Compound, Symmetry, Case, Theory, Remark, Result
TiWPt2Al4, Pmm2, "Pb_{Al} center (site 2 of 4), 1 in 16", AM05, doubtful: it includes the strain energy of another functional's geometry, ΔE_sub 2.49 eV
Ti3MoC3, Cmcm, -, PBEsol, -, lowest zone-centre optic mode frequency (negative when imaginary) 120.3 1/cm
Mg4CdTe5, R3m, -, HSE06, -, lattice constant a 7.940 Å; b 4.584 Å; lattice parameter c 18.87 Å
CoSb2O3Br2, -, "Pb substituting for Sb in a sheet, 12.5% Pb", r2SCAN, not the ground state, net μ_spin per cell 13 Bohr magnetons; maximum local spin moment 2.643 Bohr magnetons
wolframite-type InVO4, P2/c, -, PBEsol+DMFT, -, largest persistent d-electron local moment in the paramagnet 0.012 Bohr magnetons; largest instantaneous d-shell moment m_inst 1.453 Bohr magnetons
NbNi3, P63/mmc, "(0001) facet, 8.5 Å film", r2SCAN+rVV10, -, WF 4.95 eV
HfNbCSn, P-3m1, "(11-20) facet, 8.2 Å film", MACE-MPA-0 (machine-learned potential), -, surface energy per unit area 1.89 J/m²
Y3IrO, Cmcm, -, PBEsol, -, volume 19.6 Å³/atom